{"compound": "orthorhombic Y₄AgS₂", "space_group": "Cmcm, #63", "method": "r²SCAN", "electrons outside the atoms per formula unit": 0.17}